Simulation summary

## hydroxylated monoclinic HfO2(001), with 7.6 bridging OH per nm², intact adsorbed Cl2, coverage 0.95 per nm²
r2SCAN on r2SCAN+rVV10 geometries results
vacuum level with the adsorbate relative to that of the adsorbate-free surface: 0.14 eV

## α-cristobalite SiO2(101) with 4.9 Q³ silanols/nm², adsorbed product of the step O-InMe2* + NH3 → O-InMe(NH2)* + CH4 (earlier: InMe3 binds at O-H and loses Me as CH4), θ = 0.61 nm⁻²
r2SCAN on r2SCAN+rVV10 geometries results
remark: the product may have lower forms
vacuum level with the adsorbate relative to that of the adsorbate-free surface: -0.56 eV

## surface-hydroxylated m-ZrO2(-111) (4.5 OH_br/nm²), intact adsorbed hexafluorobutadiene, θ = 0.75 nm⁻²
r2SCAN on r2SCAN+rVV10 geometries results
vacuum level with the adsorbate relative to that of the adsorbate-free surface: 0.48 eV

## hydroxylated wurtzite ZnO(0001), with 5.6 bridging OH per nm², intact adsorbed Cl2, coverage 0.92 per nm²
r2SCAN on r2SCAN+rVV10 geometries results
remark: the slab has an unscreened polarization field; partly dissociated, with a bond stretched by over 18%; at best metastable, as a reacted form is lower; a bond of the surface opens
vacuum level with the adsorbate relative to that of the adsorbate-free surface: 0.76 eV